Crystal & Symmetry & measured & Method & Formation energy [eV/atom] \\
\hline
Pb₄Zr₃TiO₁₂ & P1, No. 1 & - & r2SCAN & -2.67 \\
Sc₂SeO₆ & P2₁2₁2₁, No. 19 & - & r2SCAN & -2.43 \\
Sm₃Ge₂Si₂ & Immm, No. 71 & - & r2SCAN & -0.85 \\
MgZn₃Te₄ & I-42m, No. 121 & - & r2SCAN & -0.68 \\
Ca₂Sn₃O₈ & C2/m, No. 12 & - & r2SCAN+rVV10 & -2.40 \\
Ag₂HgSnSe₂S₂ & C2, No. 5 & - & r2SCAN & -0.30 \\
Na₂O & Fm-3m, No. 225 & formation enthalpy -99.4 kcal/mol, or -1.44 eV/atom (anti-fluorite, 298 K) & HSEsol & -1.23 \\
CaV₂O₅ & Pmmn, No. 59 & - & r2SCAN+U & -2.81 \\